First-principles data

With DFT-r2SCAN, we obtain for the (211) face of MoNb3 in #223 a vacuum work function of 4.0 eV. With DFT-r2SCAN, we obtain for the (20-1) face of Hf4BN2 in #12 a vacuum work function of 3.4 eV. With DFT-r2SCAN, we obtain for the (101) face of Ir3Zr2Si5 in #72 a vacuum work function of 4.4 eV. With DFT-PBEsol, we obtain for the (11-20) face of Zr3AsTe3 in #176 a vacuum work function of 4.3 eV. Calculations on the (11-3) face of Pd3LaSi2 in #12 with DFT-r2SCAN yield a vacuum work function of 4.0 eV. Calculations on the (10-10) face of Os3W in #194 with DFT-r2SCAN yield a vacuum work function of 5.0 eV. Calculations on the (-212) face of Pd13B2 in #2 with DFT-r2SCAN yield a vacuum work function of 5.0 eV. With DFT-r2SCAN, we obtain for the (11-20) face of TiGe2 in #180 a vacuum work function of 4.0 eV. Calculations on the (021) face of Ga2PdLu in #63 with DFT-r2SCAN yield a vacuum work function of 3.8 eV. With DFT-r2SCAN, we obtain for the (31-1) face of AgLa5Te4 in #12 a vacuum work function of 2.8 eV. Calculations on the (100) surface of Rh6AgIn5 in Cmmm with DFT-r2SCAN yield a vacuum work function of 4.6 eV. Calculations on the (110) face of Sn2AgSe3 in #71 with r²SCAN+rVV10 yield a vacuum work function of 4.5 eV. With DFT-r2SCAN, we obtain for the (112) surface of ScTi2O5 in C2/c a vacuum work function of 4.0 eV. Calculations on the (012) face of PtY2Ge in #11 with DFT-r2SCAN yield a vacuum work function of 3.7 eV. With DFT-r2SCAN, we obtain for the (101) surface of Ca2Pd2Ag in Immm a vacuum work function of 3.0 eV. Calculations on the (001) face of InSbTe3 in #11 with r²SCAN+rVV10 yield a vacuum work function of 5.0 eV. Calculations on the (110) face of Ru2MgSb in #225 with r²SCAN+rVV10 yield a vacuum work function of 4.4 eV. With DFT-r2SCAN, we obtain for the (110) face of AlZr2Si in #38 a vacuum work function of 4.3 eV. With DFT-r2SCAN, we obtain for the (310) surface of MnIr2 in Cmcm a vacuum work function of 4.9 eV. Calculations on the (112) surface of Hf2Cu2In in P42/mnm with DFT-r2SCAN yield a vacuum work function of 4.0 eV. Calculations on the (210) surface of EuO in Fm-3m with r²SCAN+rVV10 yield a vacuum work function of 2.3 eV. Experimentally, EuO (Fm-3m) has a work function of 2 eV. Calculations on the (010) face of Ga2ZnSc3 in #63 with DFT-r2SCAN yield a vacuum work function of 3.0 eV. Calculations on the (411) face of Pt8Co in #139 with DFT-r2SCAN yield a vacuum work function of 5.4 eV. With DFT-r2SCAN, we obtain for the (0001) face of Ag4Pd3 in #166 a vacuum work function of 4.5 eV.